First-principles data

At the HSE06 hybrid DFT level, ZrPtZn (Cmcm, orthorhombic) shows a Debye temperature (elastic) of 271.2 K.